Computed values

With M06-SX, we obtain for manganese aluminum (MnAl) [Pm3̄m, cubic] ((110) plane strained biaxially by +1.6%) a total magnetic moment per atom of 1.84 μ_B/atom.

With r²SCAN+rVV10, we obtain for iron monoaluminide (FeAl) [Imma, orthorhombic] (under biaxial strain of +3% in the (001) plane, other dimensions fixed) a total magnetic moment per atom of 1.15 μ_B/atom.

With r²SCAN+rVV10, we obtain for Cu2RuBr6 [R-3] a total magnetic moment per atom of 0.22 μ_B/atom.

With PBEsol, we obtain for NiMg₂O₃ [Immm, orthorhombic] (-1% uniaxial deformation along [100]) a total magnetic moment per atom of 0.00 μ_B/atom.